When the band of the bend of OH bonded to Hf (one mode per cell) at the reacting site after the step Hf-O-H* + ZnEt2 → Hf-O-ZnEt* + C2H6 (earlier: HfCl4 binds at O-H and loses Cl as HCl, then H2O replaces the grafted group's Cl with OH, releasing HCl (three times)) on α-cristobalite SiO$_{2}$(101) surface with 4.9 single silanol groups per nm² (cell area 1.6 nm²) is calculated with r2SCAN+rVV10 (remark: the product may have lower forms; less sure, as it couples to atoms that were held), the portion of the band attributable to the stated motion is 40 %.